Crystal	Space group	Case	Theory	Remark	Result
4H-SiC(11-20) with an overlayer of SiO2	-	C atom (bonded to 1 O at 1.45 Å and 3 Si at 1.86 to 1.92 Å; 2.2 Å from the defect's centre; 0.7 Å into the 4H-SiC from the interface) at a Si dangling bond (backed by three C) with added F (charge 0; 0.2 Å into the 4H-SiC from the interface) in a stack	r²SCAN ΔSCF on HSE06 geometries	atoms' shifts narrowly missed their lab check; one small model of the interface	core-level C 1s binding-energy shift (relative to the mean line inside the 4H-SiC without the defect) 1.68 eV
formation of W(O)2(OH)(OC(O)(CH3)) and W(O)2(OH)2 from W(O)2(OH)(OW(O)2(OH)) and CH3COOH in water	-	1 mol dm⁻³ in pure water, undissociated forms, no explicit solvent	PBE0-D3(BJ)/SMD//B3LYP-D4	checked against only a few measurements	Gibbs energy of reaction at 25 °C 35.3 kJ/mol
gas-phase dissociative ionization e⁻ + IrCp(CO)(SMe2) → IrCp(CO) + Me2S⁺ + 2 e⁻	-	-	PBE0-D3(BJ)//ωB97X-D3(BJ)	not checked against measurements; a ground state's spin is unsure	thermochemical threshold energy at 0 K 10.65 eV
(0001)-oriented α-Al2O3 with a hydroxylated surface, 15.3 bridge-bonded OH per nm²	-	reaction O-H* + O-Si(OEt)3* → (O)2Si(OEt)2* + EtOH (later ligand exchange; following O-H* + Si(OEt)4 → O-Si(OEt)3* + EtOH; the grafted Si is bonded to one O of the surface), 1.37 nm² supercell	transition-state theory on rev-vdW-DF2//r²SCAN+rVV10	r2SCAN+rVV10 missed its lab check on barriers	log10 of the rate constant of crossing the barrier in s⁻¹ (100 °C) -1.0; log10 of the rate constant of crossing the barrier in s⁻¹ (200 °C) 1.8; log10 of the rate constant of crossing the barrier in s⁻¹ (300 °C) 3.6; log10 of the rate constant of crossing the barrier in s⁻¹ (400 °C) 4.9
thermal ALD of Mo on Mo(110) from MoI4, then NH3	-	doses: 10 Pa for 2 s then 100 Pa for 10 s, with 5 s purges	a mean-field microkinetic model on r²SCAN+rVV10//rev-vdW-DF2 (worse than guessing on published processes)	this model missed its lab check; no growth of Mo, with solid MoN favoured; that may be false, as this functional puts deposition too far uphill; not yet steady	net Mo growth per cycle (300 °C) 0.017 atoms/nm²
alpha-quartz GeO2	-	O vacancy defect neighboring an O vacancy defect (Vac_{O}–Vac_{O}), charge +1, spin 1/2, about C1 symmetry, nucleus: Ge with 3 O at 1.76 to 1.77 Å and 1 Ge at 2.56 Å, 2.56 Å from the atom with the most spin	DD-PBE0 on HSE06 geometries	this charge is never the stable one; the isotropic part lacks core polarization	isotropic ⁷³Ge hyperfine coupling a -258 MHz; axial ⁷³Ge hyperfine coupling b (A∥ = a + 2b) -8.49 MHz
hydrogenated amorphous SiC with 42 atomic percent hydrogen (simulated as Si40C44H60)	-	one Xe atom, lowest-energy interstitial site of one cell, centre 2.22 Å from the nearest pristine host atom, shortest contact with the host Xe···H 2.44 Å	r²SCAN on r²SCAN+rVV10 geometries	not checked against measurements; the glass is a bond-switching model	solution energy (from the free gas, negative if bound) 1.00 eV
clean Si0.5Ge0.5(100) p(2x2) slab with tilted dimers	-	recoil ejection of Si from the surface, PKA: Si with 3 Si–Ge bonds to the surface, depth from topmost atom: 0.88 Å, direction: outward normal, cell: 1.22 nm², temperature: 0 K	RPBE on r²SCAN geometries	not checked against measurements	frozen-atom removal energy (to take neutral Si far away with every atom frozen) 5.18 eV
gaseous AlHFCl	-	name: chlorofluorohydridoaluminium	binary-encounter-Bethe (BEB) theory on Hartree-Fock orbitals with an ωB97M-V threshold	not checked against measurements	electron-impact ionization rate coefficient (Maxwellian electrons, kT = 2 eV) 7.3e-17 m³/s; electron-impact ionization rate coefficient (Maxwellian electrons, kT = 3 eV) 8.4e-16 m³/s; electron-impact ionization rate coefficient (Maxwellian electrons, kT = 5 eV) 7e-15 m³/s; electron-impact ionization rate coefficient (Maxwellian electrons, kT = 10 eV) 4.2e-14 m³/s
gaseous SiF(CH3)3	-	at 10 Pa with 100 Pa N2 as the bath gas	unimolecular rate theory on PBE0-D3(BJ)	the same calculation in ωB97M-V missed its lab check on main-group rates; faster routes may be missing	log10 of the total one-step unimolecular decomposition rate in s⁻¹ (100 °C) -32.8; log10 of the total one-step unimolecular decomposition rate in s⁻¹ (200 °C) -22.7; log10 of the total one-step unimolecular decomposition rate in s⁻¹ (300 °C) -15.9; log10 of the total one-step unimolecular decomposition rate in s⁻¹ (400 °C) -10.8; temperature at which the total one-step unimolecular decomposition rate reaches 0.01 s⁻¹ 685 °C
W_In + H near the a-Al2O3/bixbyite-In2O3(001) interface	-	depth into In2O3 (bixbyite) from interface 1: 6.6 Å	hybrid DFT (HSE06)	one site in one model; this method missed its lab check	isotropic W-183 hyperfine coupling of the atom with the most spin (charge state +1) -121.8 MHz
Ni13Ga9	#12	crystal structure from r²SCAN, cell edges b, c, a in order of increasing length	DFT-PBEsol	-	mean Fermi velocity 3.24 ×10⁵ m/s